Li3BiMg2O6 in C2/m by r2SCAN + SOC => spin-splitting energy ΔE (VB) 0.00 meV, VB spin-splitting coefficient α 0.00 eV Å, conduction-band spin splitting 0.00 meV, spin-splitting strength α in the conduction band 0.00 eV Å
Mg4IrGa in I4/mcm by DFT-r2SCAN => average net Bader charge per Mg atom 1.36 e, average net Bader charge per Ir atom -3.78 e, average net Bader charge per Ga atom -1.66 e